Simulation summary

r2SCAN meta-GGA run on Cs11O13Sb3 (P-1) finished: net magnetic moment μ = 0.00 μ_B/atom
r2SCAN meta-GGA run on C2NiRa (P4/nmm) finished: net magnetic moment μ = 0.00 μ_B/atom
r2SCAN meta-GGA run on Ga2N7P3 (P21212) finished: net magnetic moment μ = 0.00 μ_B/atom
HSE06 hybrid DFT run on GeHfO8P2 (C2) finished: net magnetic moment μ = 0.00 μ_B/atom
r2SCAN meta-GGA run on SrAg4Bi3MnCr15O56 (P1) finished: net magnetic moment μ = 0.00 μ_B/atom
r²SCAN+U run on Ca3CuFe12O48Ti16 (Cm) (remark: the magnetic order is undecided) finished: net magnetic moment μ = 0.49 μ_B/atom
r2SCAN meta-GGA run on Ge2RhZr (Pbam) finished: net magnetic moment μ = 0.00 μ_B/atom
r2SCAN meta-GGA run on B2HIr (P2/c) finished: net magnetic moment μ = 0.00 μ_B/atom
r²SCAN+U run on Ba2FeNdO6 (Fm-3m) (remark: 4f moments left out) finished: net magnetic moment μ = 0.00 μ_B/atom
r2SCAN meta-GGA run on GaGe3Ni2 (R3m) finished: net magnetic moment μ = 0.00 μ_B/atom
r²SCAN+U+rVV10 run on CuO4Re (Cmcm) finished: net magnetic moment μ = 0.00 μ_B/atom
r2SCAN meta-GGA run on CaNaPd6 (P63/mmc) (remark: the magnetic order is undecided) finished: net magnetic moment μ = 0.09 μ_B/atom